Simulation summary

r2SCAN run on hexagonal V₂GeN (P6₃/mmc, No. 194), (101̄2)-oriented surface finished: surface energy = 1.7 J m⁻²
r2SCAN run on tetragonal GdNi₂B₂ (I4/mmm, No. 139), (114)-oriented surface finished: surface energy = 1.8 J m⁻²
r2SCAN run on Hf2Co17 (R-3m), (01-15) surface finished: surface energy = 2.5 J m⁻²
r2SCAN run on orthorhombic LiLaNi (Cmcm, No. 63), (010)-oriented surface, no spin finished: surface energy = 0.5 J m⁻²
r2SCAN run on orthorhombic Mn₆Co₅Ga (Cmmm, No. 65), (001)-oriented surface finished: surface energy = 2.0 J m⁻²
r2SCAN run on LiSrGe2 (Pnma), (001) surface finished: surface energy = 0.4 J m⁻²
r2SCAN run on Fe3Ir (P-6m2), (20-21) surface finished: surface energy = 2.0 J m⁻²
r2SCAN run on orthorhombic Ni₅Al₃ (Cmmm, No. 65), (001)-oriented surface, no spin finished: surface energy = 2.3 J m⁻²
r2SCAN+rVV10 run on triclinic AgTa₂F₁₂ (P1̄, No. 2), (100)-oriented surface finished: surface energy = 0.2 J m⁻²
r2SCAN+rVV10 run on LiIn3As2S2 (P-4m2), (100) surface (remark: may be polar) finished: surface energy = 0.7 J m⁻²
r2SCAN run on hexagonal HfMn₆Sn₆ (P6/mmm, No. 191), (0001)-oriented surface finished: surface energy = 0.8 J m⁻²
r2SCAN run on cubic ZrCd₇ (Fm3̄m, No. 225), (111)-oriented surface finished: surface energy = 0.7 J m⁻²
r2SCAN run on triclinic CuSeO₃ (P1̄, No. 2), (010)-oriented surface finished: surface energy = 0.1 J m⁻²
r2SCAN run on hexagonal Ti₂MnFe₃ (P6₃/mmc, No. 194), (202̄1)-oriented surface finished: surface energy = 2.5 J m⁻²
r2SCAN run on orthorhombic MnCoSi (Pnma, No. 62), (112)-oriented surface finished: surface energy = 2.1 J m⁻²
r2SCAN+rVV10 run on triclinic PdSe₂I₆ (P1̄, No. 2), (110)-oriented surface finished: surface energy = 0.2 J m⁻²